* La3PSe2 (C2/m): mBEEF density of electronic states g(E) within roughly 0.4 eV on either side of the Fermi level 0.496 states/eV per atom
* ZrAuIn (P6_3mc), (11-20) slab, 4.6-Å-thick slab: HISS density of electronic states g(E) within roughly 0.2 eV on either side of the Fermi level 0.651 states/eV per atom
* CsKAgSb (P2_1/m), neutral silver-on-potassium antisite (Ag_{K}), 32-atom supercell: r2SCAN average nearest-neighbor outward relaxation at the defect site -0.131 Å, max. displacement of host atoms 0.657 Å
* LaZn4Ga2 (P2/m): r²SCAN+D3(BJ)-ATM density of electronic states g(E) within roughly 0.4 eV on either side of the Fermi level 0.294 states/eV per atom
* HgGeSe (Pmn2_1), (100) slab, 9.7-Å-thick slab: PBEsol+D3(BJ) CBM depth below vacuum 4.31 eV
* PdNi2Se2 (C2/m), neutral Ni vacancy, 40-atom cell, from the pure elements: HSE06 (remark: doubtful: it includes the strain energy of another functional's geometry) formation energy E_f 0.73 eV
* La3TiSb5 (P63/mcm), Mg substituting for Ti, 1 in 4: PBEsol substitution energy E_sub 0.88 eV
* ScTi3 (Pmmn), (001) slab, 15.7-Å-thick slab: LDA (remark: doubtful: it includes the strain energy of another functional's geometry) surface formation energy 1.79 J m-2
* Nb14WZn (P4/mmm), neutral Nb vacancy (site 4 of 5), 32-atom cell: r2SCAN density of electronic states g(E) within roughly 0.4 eV on either side of the Fermi level 1.064 states/eV per atom
* GaAl3N2As2 (Cmm2): HSE06 density of electronic states g(E) within roughly 0.4 eV on either side of the Fermi level 0.096 states/eV per atom
* Zr6PdIn (I4/mmm), (100) slab, 11.0-Å-thick slab: PET-OMat-S (machine-learned potential) surface formation energy 1.39 J m-2
* Zr5Sb3 (P6_3/mcm), neutral antimony-on-zirconium antisite (Sb_{Zr}) (8-fold site), 48-atom supercell: HSEsol density of electronic states g(E) within roughly 0.4 eV on either side of the Fermi level 0.656 states/eV per atom
* TiVPtSe6 (Cm), 2D form, 2L: HSE06+D3(BJ) (remark: doubtful: the run may have ended in a false, metastable or unconverged electronic or spin state) density of electronic states g(E) within roughly 0.2 eV on either side of the Fermi level 0.116 states/eV per atom, spin polarization near the Fermi level 47.98 %, largest local magnetic moment (spin contribution) 1.621 Bohr magnetons
* SrPd2Ge2 (I4/mmm), barium atom occupying a strontium lattice site (Ba_{Sr}), substitution level 1/5: r2SCAN density of electronic states g(E) within roughly 0.4 eV on either side of the Fermi level 0.524 states/eV per atom
* TiAu9 (C2/m): PBEsol Θ_D (elastic) 186.1 K
* CoPtPdNi (I-4m2), (100) surface, 5.6 Å film: PBEsol surface formation energy 2.35 J m-2
* Hf2ZrTi2S10 (P-3m1), neutral Ti vacancy, 45-atom cell, from the pure elements: r²SCAN+rVV10+SOC (remark: doubtful: it includes the strain energy of another functional's geometry) formation energy E_f 5.97 eV
* La2C2O (C2/c), (010) slab, 4.3-Å-thick slab: HSE06 (remark: doubtful) electron work function 1.63 eV
* AgCu7 (I4/mmm), (100) slab, 9.1-Å-thick slab: EAM (force field) surface formation energy 1.25 J m-2
* MnPt3O8, neutral missing oxygen atom (V_{O}) (next to 3 Pt) in a sheet, 36-atom supercell: r²SCAN+rVV10 (remark: not the ground state) total magnetic moment per cell 9 Bohr magnetons, largest local magnetic moment (spin contribution) 2.752 Bohr magnetons
* TaRu5Si4 (P4/mmm), (101) slab, 5.7-Å-thick slab: PBEsol calculated VBM–CBM gap 0.00 eV
* stannite Cu2HgGeS4, vanadium atom occupying a mercury lattice site, substitution level 1/5: r2SCAN (remark: doubtful: the run may have ended in a false, metastable or unconverged electronic or spin state) substitution energy E_sub -1.01 eV
* Pd13Te3 (Fd-3m), indium atom occupying a palladium lattice site (In_{Pd}) (next to 10 Pd and 4 Te), substitution level 1/26: HSE06 density of electronic states g(E) within roughly 0.4 eV on either side of the Fermi level 0.417 states/eV per atom
* chalcopyrite-type CuPN2, tin atom occupying a phosphorus lattice site (Sn_{P}), substitution level 1/10: r²SCAN+D3(BJ)-ATM calculated widest band gap in the vicinity of the Fermi level 1.874 eV, calculated HOMO-LUMO gap 0.000 eV
* WCr4 (I4/m), (110) slab, 13.7-Å-thick slab: r2SCAN density of electronic states g(E) within roughly 0.2 eV on either side of the Fermi level 0.683 states/eV per atom
* Zr4Cu3 (I4/mmm): PBEsol lowest ω_opt(Γ) (< 0 if imaginary) 73.34 cm⁻¹
* LaRhAl2 (Cmcm), (001) slab, 10.9-Å-thick slab: r²SCAN+SOC density of electronic states g(E) within roughly 0.2 eV on either side of the Fermi level 0.614 states/eV per atom
* D019 MoIr3: rVV10 density of electronic states g(E) within roughly 0.4 eV on either side of the Fermi level 0.642 states/eV per atom
* Sn3GeS4Se4, Cl substituting for S (site 3 of 4) in a sheet, 1 in 12: HSE06 calculated widest band gap in the vicinity of the Fermi level 1.094 eV, calculated HOMO-LUMO gap 0.000 eV
* Pb2CdTe3 (P-3m1): r2SCAN length of lattice vector a 4.514 Å, c lattice constant 11.05 Å
* Rh2PdZn3 (P4/mmm), (101) slab, 11.3-Å-thick slab: r2SCAN avg. NN distance r_NN 2.542 Å, slab thickness between the outermost nuclei 10.16 Å, smallest interatomic separation 2.489 Å
* MgRh4Al3 (P4/mmm), neutral rhodium-on-aluminum antisite (Rh_{Al}) (site 2 of 3), 32-atom supercell, referenced to the pure elements: PET-OMAD-S (machine-learned potential) formation energy E_f 3.32 eV